Computed values

Formula  Functional  Remark  Vibrational thermal conductivity at 300 K [W/(m K)]
glassy B₃₂Co₃₁Fe₃₇  r2SCAN  a learned potential made the glass; this method failed its lab check  0.87
B₃₂Fe₅₇Si₁₁ glass  r2SCAN  a learned potential made the glass; this method failed its lab check  0.81